Calculated properties

* the reaction Ru(dmbd)(CO)3* → Ru(CO)3* + dmbd* on Ru(0001) precovered with 0.6 dmbd per nm², 1.59 nm² cell, dmbd: 2,3-dimethylbutadiene: rev-vdW-DF2 (remark: this method missed its lab check on clean surfaces' barriers; DFT didn't follow the whole path) energy of the transition state relative to the gas-phase reactant -2.37 eV